formula & space group & case & theory & remark & result \\
\hline
bare buckled-dimer Si(100)-p(2×2) surface & - & band of the Si-Si stretch of Si bonded to three C and Si (mixed with the motion of the slab's own bonds; one mode per cell) at the reacting site after the step SiMe3(NMe2) → SiMe3* + NMe2*, in-plane cell area of 1.2 nm² & PBEsol & the product may have lower forms & wave number (harmonic) 443 cm^-1 \\
rutile GeO2 & P42/mnm & Se on O's site & G0W0@r²SCAN + r²SCAN relaxation energies & the host's gap may be too narrow; not converged with the cell's size; not checked against measurements & ε(0/+1) − E_v 1.97 eV \\
anatase TiO2 & I41/amd & vanadium replacing titanium, charge -1, spin 1, about C2v symmetry, nucleus: O with 2 Ti at 1.85 to 1.93 Å and 1 V at 2.01 Å, 2.01 Å from the atom with the most spin, mean of 2 alike & HSE06 & - & l = 1 component of the spin population in the atom's PAW sphere 0.001 electrons \\
polar Pca2₁ HfO2 with cation-site fractions of 6.25% Y and 6.25% Nb & - & polar-phase (001) in-plane lattice, ε_∥ = +2%, this phase in its lowest-energy epitaxial orientation, single quasirandom Hf28Y2Nb2O64 supercell & LDA & not checked against measurements & min(a_pc, b_pc, c_pc) 4.923 Å; b_pc (a_pc ≤ b_pc ≤ c_pc) 5.089 Å; length of the longest pseudocubic cell edge 5.293 Å \\
the aqueous cleavage of the Si-N bond of Si(NH2)3-NH2 (a cluster model of silicon nitride) by acid hydrolysis with H3O⁺ & - & 2 further explicit waters, etchant at 1 mol/L, associative path & r²SCAN-D4/SMD//B3LYP-D4 & this method missed its lab check & ΔG_RC relative to isolated reactants (T = 25 °C) -37.8 kJ mol⁻¹; Gibbs free energy of the first transition state (Si-O bond formation) relative to the separated reactants at 25 °C -21.7 kJ mol⁻¹; Gibbs free energy of the first intermediate (adduct) relative to the separated reactants at 25 °C -37.3 kJ mol⁻¹; G(TS2, 3 H transfers) − G(separated reactants) at 25 °C -37.5 kJ mol⁻¹; ΔG of the second intermediate vs. separated reactants (adduct, 25 °C) -109.0 kJ mol⁻¹; G(TS3, Si-N breaking) − ΣG(isolated reactants) at 25 °C -71.1 kJ mol⁻¹ \\
amorphous In-Ga-Zn oxide (In:Ga:Zn = 1:3:6) & - & Zn atom (bonded to 4 O; 3.51 Å from the defect) at interstitial H (charge -1; as H on metal; nearest metals Ga at 1.6 Å, Ga at 2.0 Å, Ga at 2.9 Å, In at 3.0 Å and Zn at 3.3 Å) & r²SCAN & such values missed their lab check; a learned potential made the glass; usually not the lowest form at this charge & electric quadrupole interaction constant C_Q(⁶⁷Zn) 26.3 MHz; quadrupolar asymmetry 0.41 \\
gaseous SiOBr & - & name: bromooxosilicon & binary-encounter-Bethe (BEB) theory on G0W0 levels//ωB97X-D3(BJ) & not checked against measurements & total ionisation cross section σ_ion for 100 eV electrons 8.25 Å²; total ionisation cross section σ_ion for 200 eV electrons 6.44 Å²; total ionisation cross section σ_ion for 500 eV electrons 3.73 Å²; total ionisation cross section σ_ion for 1000 eV electrons 2.24 Å² \\
o-HfO2 & Pca21 & yttrium–strontium defect pair (Y_Hf–Sr_Hf), global-minimum configuration found for each charge state & HSE06 & the pair may not be bound; its two charges lie on unlike sites or axes; not checked against measurements & ε(-3/-1) − E_v 1.44 eV; shift per unit pressure of the (-1/-3) defect level measured from the valence band edge, E_T − E_V 9 meV/GPa; pressure coefficient of E_C − ε(-1/-3) -1 meV/GPa \\
NiGa & Pm-3m & cleavage on the (110) plane, cut between atomic planes 2.03 Å apart, with Ni and Ga outermost on both sides & RPBE on rescaled r²SCAN geometries & not checked against measurements & relaxed cleavage energy (sum over both faces, 1×1 cell) 1.703 J/m^2; unrelaxed cleavage energy (total for both faces) 1.959 J/m^2; ideal cleavage strength (rigid separation, estimated at the opening where the r2SCAN stress peaks) 15.8 GPa \\
aqueous cleavage of the Ti-N bond of Ti(OOH)(OH)2-NHTi(OH)3 (a cluster model of titanium nitride in peroxide) by F⁻ & - & 3 extra explicit H2O, [etchant] = 1 M, incoming ligand coordinates to the metal first & ωB97M-V/C-PCM//B3LYP-D4 & this method missed its lab check; the metal has fewer neighbors than in many solids, so may react far more easily than its film; the metal may hold too few waters; ωB97M-V's barriers on metals are below measured ones; forms with a further bridge, which can be much lower, were left out & Gibbs free energy of activation ΔG‡ at 25 °C for the greatest climb from the reactants or any previously reached minimum 19.8 kJ mol⁻¹; log₁₀(k_TST/s⁻¹) per bond (25 °C, [etchant] = 1 M) 9.3 \\
bulk diffusion of Au in Ir & - & - & RPBE & the same calculation in r2SCAN missed its lab check & E_m of the substitutional Au–Ir vacancy pair 2.47 eV \\
amorphous In-Ga-Zn oxide (In:Ga:Zn = 5:1:3) & - & O atom (bonded to 2 In and 2 Zn; 3.77 Å from the defect) at an O vacancy (charge +2; the missing O was bonded to 1 In and 3 Zn; nearest metals Zn at 2.2 Å, In at 2.2 Å, Zn at 2.3 Å, Zn at 2.3 Å and In at 2.8 Å) & r²SCAN & such values missed their lab check; a learned potential made the glass; the sign means little, as η is near 1 & C_Q(¹⁷O) -1.70 MHz; quadrupolar asymmetry 0.96 \\
α-cristobalite SiO2(101) with 4.9 single silanols per nm² & - & Cl atom (in CH3AlClO3; bonded to Al; accepting an H bond from O) of the adsorbed product of the step O-AlMeCl* + O3 → O-AlCl(CH2-OOOH)* (earlier: AlMe2Cl monomer binds at O-H and loses Me as CH4), coverage 0.61 per nm² & r²SCAN on r²SCAN+rVV10 geometries & the product may have lower forms & Bader charge on Cl in the ground state -0.80 e; atoms-in-molecules (AIM) charge on Cl with the core vacancy present and its charge counted 0.03 e; change in adsorbate Bader electron population from the ground state to the core-hole state (overestimates electron transfer) 0.11 \\
short-circuited NiAl/KNbO3/NiAl (001) heterostructure with Ni-terminated NiAl and with KNbO3 in the tetragonal P4mm phase & - & 16 cation planes thick, ending in NbO2 below and KO above, CsCl-type NiAl strained to fit the film, abrupt single-domain model, polarized toward the top interface, reached by spontaneous reversal from the opposite polarity & spin-polarized r²SCAN+rVV10 on geometries relaxed without spin & the same calculation in HSE06 missed its lab check; sensitive to the k-mesh; carriers spilled into the film in r2SCAN+rVV10, so barriers and fields reflect a pinned band edge, not the interface & Schottky barrier for electrons Φ_Bn (P away from the contact) 0.02 eV; n-type Schottky barrier with polarisation pointing towards the interface -0.14 eV; φ_Bp at the interface where P points from the electrode into the film 1.96 eV; hole barrier Φ_h at the interface with positive bound polarization charge 2.12 eV \\
Al(N(CH3)2)(Me-amd) adsorbed on Al/Cu-terminated η2-CuAl(001) (axes b < c < a) & - & Me-amd: N,N'-dimethylacetamidinate & RPBE//rev-vdW-DF2 & the same calculation in rev-vdW-DF2 missed its lab check & energy of formation from Al(s), CH4(g), NH3(g) and H2(g) 6.05 eV \\
unsupported 6-cation-layer ZrO2 (-111) slab cleaved from the monoclinic P21/c phase & - & bare, doped with 1 Al for Zr and 1 F for O per 44 Å² cell, dopants in the middle layers & r²SCAN+rVV10 & not checked against measurements; the k-mesh can miss a band edge & E_vac − E_VBM at the surface with the higher E_vac 6.87 eV; IE (lower-E_vac face) 6.83 eV; χ (face with higher E_vac) 2.90 eV; electron affinity relative to the lower of the film's two vacuum levels 2.86 eV; computed electronic band gap (counting any surface states) 3.97 eV \\
amorphous indium gallium oxide with an atomic In:Ga ratio of 1:5 & - & Ga atom (neighbours O at 1.84, 1.87, 1.87, 1.87 and 2.25 Å; nearest metal Ga at 2.90 Å; 5.66 Å from the defect) at an O vacancy holding one H (charge 0; as H on metal; the missing O was bonded to 4 Ga; nearest metals Ga at 1.9 Å, Ga at 2.1 Å, Ga at 2.5 Å, Ga at 2.5 Å and Ga at 2.6 Å) & r²SCAN & a learned potential made the glass; it may ionize in a larger cell; this form is never the stable one in HSE06 & s-channel spin population in the atom's projector augmented-wave sphere 0.006 electrons; p contribution to the atom's net spin in its projector augmented-wave (PAW) sphere 0.004 electrons; d spin density integrated over the atom's PAW sphere 0.001 electrons \\
aqueous cleavage of the Si-H bond of SiH-H on an edge of a ten-atom cage cut from silicon and capped with H, as on a (100) face (a cluster model of silicon) by acid hydrolysis with H3O⁺ & - & direct mechanism with no adduct intermediate, 3 additional explicit waters, etchant concentration 1 mol/L & ωB97M-V/C-PCM//B3LYP-D4 & this method missed its lab check; the change with temperature is unreliable; probably too high, as the hydronium must stay beside the bond & log₁₀(k_TST/s⁻¹) per bond (80 °C, [etchant] = 1 M) -9.5; log₁₀(k_TST/s⁻¹) per bond (160 °C, [etchant] = 1 M) -7.1 \\
P on 1L 1T-ZrS2 (one adsorbed atom) & - & - & r²SCAN+rVV10 & not checked against measurements & energy change on adsorbing an isolated atom on the surface (negative if bound) -1.456 eV \\
SiH4 adsorbed on Si-terminated C54-TiSi2(111) precovered with 15.4 F per nm² & - & 1.36 nm² cell & rev-vdW-DF2 & this method missed its lab check on clean surfaces; the surface itself rearranges; the layer rearranges into a lower form than its reference; the layer has a lower arrangement that the search missed; may include a further rebuilding of the surface & adsorption energy E_ads (negative = bound) -0.25 eV \\
regular Si-O bond near the interface of SiO2-covered polar 4H-SiC faces (model 3) & - & 0.2 Å into the amorphous SiO2 from interface 1, the Si face, (0001), of 4H-SiC against SiO2, total charge 0, reaction: Si-O + H2 → Si-H + H-O & RPBE & one path at one site in one model; not checked against measurements & energy change from the isolated neutral site and gaseous H2 to the initial state 0.36 eV; apparent activation energy relative to the separated neutral site and gas-phase H2 2.29 eV; FS energy referenced to the separated reactants, neutral site and gas-phase H2 0.38 eV \\
Zr adatom on free-standing monolayer 2H-MoTe2 & - & - & rev-vdW-DF2 & the same atoms are lower as another defect; such values missed their lab check & ε(+1/+2) − E_v -0.13 eV; E_c − ε(+1/+2) 1.24 eV; (+2/+1) transition level referenced to vacuum -5.21 eV; ε(0/+1) − E_v 0.74 eV; donor ionization energy (0/+1) 0.37 eV; (+1/0) transition level referenced to vacuum -4.34 eV \\
diffusive transport of hydrogen along the Σ3[1-10](112) symmetric tilt GB in copper (fcc) & - & - & RPBE & the same calculation in r2SCAN missed its lab check & energy change on segregation from the lowest-energy site in bulk Cu (negative if energetically favourable) -0.05 eV \\
Ge wet-etch step modeled by Ge-Ge cleavage of the GeH2(GeH3)-GeH3 cluster with F⁻(aq) & - & 1 further explicit water, etchant at 1 mol/L, an alternative to the lowest path found, direct path with no adduct & ωB97M-V/SMD//B3LYP-D4 & this method missed its lab check; rough, as a constrained structure stands in for a saddle; with so few waters the barrier may be far off; ωB97M-V's barriers for Ge and SiGe are far above those from measured etch rates & Gibbs free energy of activation ΔG‡ at 25 °C for the greatest climb from the reactants or any previously reached minimum 123.7 kJ mol⁻¹ \\